Simulation summary

monolayer Bi2Se3 on a polar monolayer of α-In2Se3 (1×1 on 1×1 cells, the polar layer strained to fit, the polar layer's dipole towards Bi2Se3, which lies on its fourfold side) was studied in r2SCAN+rVV10 (remark: not checked against measurements), where its electrostatic potential step (vacuum above minus below) equals 1.294 V. Within HSE06-D3(BJ) on r2SCAN+rVV10 geometries, a single H-MoTe2 sheet on a polar single sheet of Ga2Te3 in the α-In2Se3 structure type (2×2 on √3×√3 cells, rotated by 30°, the polar layer strained to fit, the polar layer's dipole towards H-MoTe2, which lies on its fourfold side) (remark: not checked against measurements) is found to have an electrostatic potential step (vacuum above minus below) of 0.881 V.